- h-boron nitride, B vacancy complexed with an interstitial H atom, at the measured lattice, charge 0, spin 1, about C2v symmetry, nucleus: B with 3 N at 1.44 to 1.45 Å, 3.7 Å from the atom with the most spin, mean of 2 alike: HSE06 (remark: in a test radical the isotropic part was over 25% off the all-electron value) A(¹¹B) principal value (smallest in magnitude) 3.74 MHz, ¹¹B principal hyperfine component A_2 (intermediate in magnitude) 4.01 MHz, boron-11 HFC principal value (largest in magnitude) 6.23 MHz, core polarisation term of the ¹¹B isotropic HFCC -0.35 MHz